According to transition-state theory on rev-vdW-DF2//r²SCAN+rVV10, the reaction O-H* + InCp → O-In* + CpH (InCp = (cyclopentadienyl)indium) at a full inhibitor layer of (dimethylamino)trimethylsilane (bound by SiMe3(NMe2) + H* → SiC3H9* + C2H7N; 2.8 per nm²), less one molecule per cell, on a-SiO2 slab with 4.1 surface OH per nm² (1.45 nm² cell, gas at 10 Pa) (remark: not checked against measurements; one patch of a glass that a learned potential made; the slab has a lower form; with estimated vibrations) has a log10 of net reaction events per site per second at 150 °C, disregarding competing reactions of -2.5, a log10 of net reaction events per site per second at 250 °C, disregarding competing reactions of -1.9 and a log10 of net reaction events per site per second at 350 °C, disregarding competing reactions of -1.5.